Simulation summary

Formula, Space group, Case, Method, Remark, Result
tetragonal Mo2 Rh1 V3, P4/mmm, "(110) face, 8.6 Å film", HSE12, -, "near-Fermi-level density of states (DOS, window half-width ≈ 0.2 eV) 0.650 states/eV per atom"
Mn5Ge, -, "(100) film, about 7 Å thick", LDA, doubtful, magnetic moment per atom 0.67 Bohr magnetons per atom
triclinic Cs1 Hg2 Se3 Te1 Tl1, P1, -, vdW-DF2, -, computed energy band gap 1.17 eV
cubic Rh3 Ti1, Pm-3m, "Ag at the Rh position, 1 in 24", r²SCAN, -, substitution energy E_sub 1.16 eV
Cr3Si-type V3Ni, -, -, r²SCAN, -, average volume per atom 12.5 Å³ per atom
ScSb3Se4S2, Pm, -, LC-ωPBE, -, computed energy band gap 5.21 eV
rhombohedral Co6 Pd1, R-3m, "Ni at the Co position (site 1 of 3), 16.7% Ni", r²SCAN, -, "near-Fermi-level density of states (DOS, window half-width ≈ 0.4 eV) 0.902 states/eV per atom; spin polarization near the Fermi level -69.62 %; total spin moment per cell 10.37 Bohr magnetons; maximum local spin moment 2.036 Bohr magnetons"
hexagonal titanium monosulfide (TiS), P-6m2, "N at the S position, 1 in 18", r²SCAN, -, lattice parameter along the a axis 3.247 Å; c 3.190 Å; mean distance between the dopant and its 6 nearest neighbours 2.298 Å; lattice volume change on a per-atom basis -1.806 %